{"compound": "triclinic C₆H₁₆O₄SSn", "space_group": "P-1", "method": "r2SCAN+rVV10", "principal EFG component Vzz at the Sn site [×10²¹ V/m²]": -53.2, "η of the EFG at Sn": 0.16, "principal EFG component Vzz at the S site [×10²¹ V/m²]": -3.95, "η of the EFG at S": 0.79, "magnitude of e²qQ/h at the S site [MHz]": 6.63, "frequency of the uppermost S NQR line [MHz]": 3.64}
{"compound": "monoclinic calcium orthosilicate (Ca₂SiO₄)", "space_group": "C2", "method": "r²SCAN", "principal EFG component Vzz at the Si site [×10²¹ V/m²]": -1.81, "η of the EFG at Si": 0.06}
{"compound": "orthorhombic FrPH₄", "space_group": "Cmcm", "method": "r²SCAN", "principal EFG component Vzz at the Fr site [×10²¹ V/m²]": -20.0, "η of the EFG at Fr": 0.12, "principal EFG component Vzz at the P site [×10²¹ V/m²]": -12.8, "η of the EFG at P": 0.77}
{"compound": "monoclinic AgCaSbTe₃", "space_group": "P2₁/m", "method": "r2SCAN+rVV10", "principal EFG component Vzz at the Ag site [×10²¹ V/m²]": 3.01, "η of the EFG at Ag": 0.02, "principal EFG component Vzz at the Ca site [×10²¹ V/m²]": 1.19, "η of the EFG at Ca": 0.20, "magnitude of e²qQ/h at the Ca site [MHz]": 1.18, "frequency of the uppermost Ca NQR line [MHz]": 0.251}
{"compound": "cubic PuLiFr₂I₆", "space_group": "Fm-3m", "method": "r2SCAN+U", "principal EFG component Vzz at the Fr site [×10²¹ V/m²]": -0.124, "η of the EFG at Fr": 0.00, "principal EFG component Vzz at the Li site [×10²¹ V/m²]": -0.012, "η of the EFG at Li": 0.00, "magnitude of e²qQ/h at the Li site [MHz]": 0.012, "frequency of the uppermost Li NQR line [MHz]": 0.006}
{"compound": "monoclinic CuBaP₂", "space_group": "P2/m", "method": "r²SCAN", "principal EFG component Vzz at the Cu site [×10²¹ V/m²]": 9.47, "η of the EFG at Cu": 0.17, "magnitude of e²qQ/h at the Cu site [MHz]": 50.4, "frequency of the uppermost Cu NQR line [MHz]": 25.3}
{"compound": "tetragonal RbAt₂F", "space_group": "P4/mmm", "method": "r2SCAN+rVV10", "principal EFG component Vzz at the F site [×10²¹ V/m²]": 6.64, "η of the EFG at F": 0.00}
{"compound": "cubic TiAg₃NaS₄", "space_group": "P-43m", "method": "r²SCAN", "principal EFG component Vzz at the Na site [×10²¹ V/m²]": 0.00, "principal EFG component Vzz at the Ag site [×10²¹ V/m²]": -4.45, "η of the EFG at Ag": 0.00, "principal EFG component Vzz at the Ti site [×10²¹ V/m²]": 0.00, "principal EFG component Vzz at the S site [×10²¹ V/m²]": -2.79, "η of the EFG at S": 0.00}
{"compound": "orthorhombic AlNaK₂Sb₂", "space_group": "Ibam", "method": "r2SCAN+rVV10", "principal EFG component Vzz at the Sb site [×10²¹ V/m²]": -15.7, "η of the EFG at Sb": 0.12, "magnitude of e²qQ/h at the Sb site [MHz]": 207, "frequency of the uppermost Sb NQR line [MHz]": 61.8}
{"compound": "rhombohedral Ni₈MnCa₃", "space_group": "R3m", "method": "r²SCAN", "principal EFG component Vzz at the Mn site [×10²¹ V/m²]": -0.38, "η of the EFG at Mn": 0.00, "magnitude of e²qQ/h at the Mn site [MHz]": 2.99, "frequency of the uppermost Mn NQR line [MHz]": 0.898}
{"compound": "LaYbO3", "space_group": "Pnma", "method": "r²SCAN", "principal EFG component Vzz at the La site [×10²¹ V/m²]": -15.3, "η of the EFG at La": 0.57, "magnitude of e²qQ/h at the La site [MHz]": 76.1, "frequency of the uppermost La NQR line [MHz]": 15.8}
{"compound": "monoclinic sodium tetraiodoindate (NaInI₄)", "space_group": "P2₁/c", "method": "r2SCAN+rVV10", "principal EFG component Vzz at the Na site [×10²¹ V/m²]": 0.186, "η of the EFG at Na": 0.84, "magnitude of e²qQ/h at the Na site [MHz]": 0.467, "frequency of the uppermost Na NQR line [MHz]": 0.260, "principal EFG component Vzz at the In site [×10²¹ V/m²]": -4.30, "η of the EFG at In": 0.89}